{"compound": "tetragonal FePtO₄", "space_group": "I4₁md", "method": "r2SCAN+U", "reflectance (450 nm) [%]": 26, "reflectance (550 nm) [%]": 28, "reflectance (633 nm) [%]": 21, "reflectance (650 nm) [%]": 20}
{"compound": "monoclinic Rb₃GdF₆", "space_group": "C2", "method": "r2SCAN", "hole mass (along c) [m_e]": 23, "hole mass (along b) [m_e]": 24}